First-principles data

(110)-oriented CoNiGeSi surface (Pmm2), 8.9-Å-thick slab | DFT-LDA | electron work function: 5.0 eV
MnP-type ZrTe (Pnma), (010) surface, 3.8 Å film | GGA-PBE | electron work function: 3.8 eV